DFT results

crystal  symmetry  system  method  remark  result
gaseous PdCl2(PMe3)  -  name: dichloro(trimethylphosphine)palladium  binary-encounter-Bethe (BEB) theory on Hartree-Fock orbitals with an ωB97M-V threshold  not checked against measurements; Hartree-Fock's electronic state may differ from DFT's  10 eV total electron ionisation (EI) cross-section 0.175 Å²; 12 eV total electron ionisation (EI) cross-section 0.894 Å²; 15 eV total electron ionisation (EI) cross-section 3.11 Å²; 20 eV total electron ionisation (EI) cross-section 7.96 Å²; 30 eV total electron ionisation (EI) cross-section 15.1 Å²; 50 eV total electron ionisation (EI) cross-section 21.2 Å²
amorphous 2:1:1 indium-gallium-zinc oxide  -  O atom (bonded to 3 In and 1 Ga; 2.48 Å from the defect) at an O vacancy holding two H (charge +2; as one H on metal and a hydroxyl; the missing O was bonded to 3 In; nearest metals In at 1.9 Å, In at 2.1 Å, In at 2.3 Å, In at 3.1 Å and Ga at 3.3 Å)  HSE06 on r2SCAN geometries  such values missed their lab check; a learned potential made the glass; the sign means little, as η is near 1  ¹⁷O quadrupolar coupling constant C_Q 1.72 MHz
gaseous BH2(NEtMe)  -  name: (ethylmethylamino)borane  binary-encounter-Bethe (BEB) theory on Hartree-Fock orbitals with an ωB97M-V threshold  not checked against measurements  70 eV total electron ionisation (EI) cross-section 12.5 Å²; 100 eV total electron ionisation (EI) cross-section 12.2 Å²; 200 eV total electron ionisation (EI) cross-section 9.72 Å²; 500 eV total electron ionisation (EI) cross-section 5.69 Å²; 1000 eV total electron ionisation (EI) cross-section 3.45 Å²
adsorbate-free TiN(100) versus a-Si₃N₄ with coverages of 4.3 NH₂ nm⁻² and 4.3 NH nm⁻²  -  initial uptake of tricarbonyl(trimethylenemethane)ruthenium after the inhibitor hexanethiol (100 Pa; a layer with a one-molecule gap in each cell wherever it stays), precursor pressure at the surface 10 Pa  transition-state theory on optB88-vdW//r2SCAN+rVV10 (no better than guessing on published processes)  r2SCAN+rVV10 missed its lab check on sticking probabilities; first steps on ideal surfaces, not a film's selectivity; one patch of a glass that a learned potential made; the limits are for a further step that takes 1 s or no time; the slab has a lower form; this approach missed its lab check on selectivity; uptake on Si3N4 is rough; uptake on TiN(100) is rough  lower-bound estimate of the decadic logarithm of the uptake-rate ratio of TiN(100) to Si₃N₄ at 150 °C -27.6; lower-bound estimate of the decadic logarithm of the uptake-rate ratio of TiN(100) to Si₃N₄ at 250 °C -22.6; upper bound of the log10 uptake-rate ratio of TiN(100) to Si₃N₄ at 150 °C -14.9; upper bound of the log10 uptake-rate ratio of TiN(100) to Si₃N₄ at 250 °C -11.0
oxygen vacancy in amorphous In–Ga–Zn–O (In:Ga:Zn = 1:3:2)  -  per-site values, averaged  r2SCAN meta-GGA  a learned potential made the glass; not checked against measurements  lowest single-hop vacancy migration barrier, charge +2 0.61 eV
diamond cubic Si  Fd-3m  Al on Si's site next to interstitial O, charge 0, spin 1/2, about Cs symmetry, nucleus: Si with 3 Si at 2.31 to 2.34 Å and 1 Al at 2.55 Å, with the most spin  HSE06 hybrid DFT  this charge is never the stable one; probably depends on the cell's size; sensitive to the k-mesh; the isotropic part lacks core polarization  eigenvalue of A(²⁹Si) closest to zero -4.17 MHz; intermediate-magnitude principal value of the ²⁹Si hyperfine tensor -5.36 MHz; largest-magnitude principal component of A(²⁹Si) -122 MHz
polar orthorhombic (Pca21) HfO₂ with Ce on 12.5% of the cation sites  -  (001) layer strained biaxially by +2%, random alloy modelled by a single Hf₂₈Ce₄O₆₄ SQS, no domain walls, long axis as 1 and polarization direction as 3, fluorite taken as the nonpolar reference  DFT-LDA  not checked against measurements  piezoelectric stress constant e33 -2.22 C/m²; piezoelectric stress constant e31 -2.13 C/m²; piezoelectric stress constant e32 -1.53 C/m²; piezoelectric stress constant e15 -0.35 C/m²; piezoelectric stress constant e24 0.56 C/m²
α-cristobalite SiO2(101) with 4.9 single silanols per nm²  -  etch step (*O)2SiF2 + CF2(g) → (*O)SiF2-CF2-*O (CF2 inserting into the Si-O back bond; once the site has reacted with 1 HF), 1.63 nm² cell  RPBE//r2SCAN+rVV10  r2SCAN+rVV10 missed its lab check on barriers  E_a from the adsorbed state 0.82 eV; E_TS relative to the separated reactants 0.72 eV; reverse activation energy 1.05 eV